UEuLiF₈ (I4̄) by r2SCAN+U => orbital-resolved DOS at EF for Eu 5d (eV⁻¹ per Eu atom) 0.021, orbital-resolved DOS at EF for Eu 4f (eV⁻¹ per Eu atom) 4.79, orbital-resolved DOS at EF for U 6d (eV⁻¹ per U atom) 0.019, orbital-resolved DOS at EF for U 5f (eV⁻¹ per U atom) 4.60, orbital-resolved DOS at EF for F 2p (eV⁻¹ per F atom) 0.090
Zn₈Pt₄Sr (I4/mmm) by r2SCAN => atomic volume 16.2 Å3/atom
AgGe₂TeSe₂ (Cmc2₁) by r2SCAN+rVV10 => volume-normalized absorption cross section of a small nanosphere in water (400–700 nm) 5.9 μm²/μm³, volume-normalized absorption cross section of a small nanosphere in water (700–1350 nm) 8.1 μm²/μm³
C₄H₅CdN₂O₄P (P2₁/c) by r2SCAN+SOC => energy separation of the spin-split valence bands 0.00 meV, coefficient α of the SOC-induced valence-band spin splitting 0.00 eV Å, conduction-electron spin splitting 0.00 meV, conduction band spin splitting parameter αc 0.00 eV Å